Computed values

DFT-LDA run on Fe2MnNSn (P4/mmm) (remark: doubtful) finished: ΔHf = -0.4 eV/atom
PET-OMat-S (machine-learned potential) run on Al2As2Ga2PSb (Pm) finished: ΔHf = -0.3 eV/atom
r2SCAN meta-GGA run on Cs2Se4SrZn2 (C2/m) finished: ΔHf = -1.4 eV/atom
PET-OMAD-S (machine-learned potential) run on ZrNb2WN4 (P3m1) finished: ΔHf = -1.2 eV/atom